Calculated properties

Formula  Case  Method  Remark  Result
α-cristobalite SiO2(101) with a surface Cl concentration of 4.9 × 10¹⁴ atoms/cm²  etch step (*O)2SiCl2 + HCl(g) + H2O(g) → (*O)SiCl3 + *OH + H2O(g) (HCl breaking the Si-O back bond, with H2O as the proton's relay; once the site has reacted with 1 HCl), 1.63 nm² cell  rev-vdW-DF2//r2SCAN+rVV10  not checked against measurements  energy change on co-adsorbing the two unreacted molecules (negative means bound) -0.59 eV; ΔE (separated reactants → separated products) 0.80 eV; energy of the separated products relative to the separated reactants for the best site found -0.03 eV; ΔE_rxn from isolated reactants to adsorbed products (before desorption) 0.26 eV
hydroxylated monoclinic HfO2(-111), with 2.3 terminal OH and 2.3 bridging OH per nm²  Br atom (bonded to Br, and to Hf of the surface) of intact adsorbed Br2, coverage 0.76 per nm²  HSE06 ΔSCF on r2SCAN+rVV10 geometries  its lab check passed, but had no case like this; less sure, as electrons probably drifted into a level that the hole pulls down  Br 3d5/2 BE (vs. E_vac of the adsorbate-free surface, one-point calibration to experiment) 75.67 eV